First-principles data

## hydroxylated monoclinic HfO2(-111) surface (2.3 terminal OH/nm², 2.3 bridging OH/nm²), C atom (in C8H20N2OTa; bonded to N and 3 C) of the adsorbed product of the step O-Ta(NtBu)(NEt2)2* + H2O → O-Ta(NtBu)(NEt2)(OH)* + HNEt2 (earlier: Ta(NtBu)(NEt2)3 binds at O-H and loses NEt2 as HNEt2), θ = 0.76 nm⁻²
PBEsol ΔSCF on r2SCAN+rVV10 geometries results
remark: not checked against measurements; the product may have lower forms
core-level C 1s binding-energy shift (relative to C bonded to N and 3 C in gaseous Ta(NtBu)(NEt2)3): -0.22 eV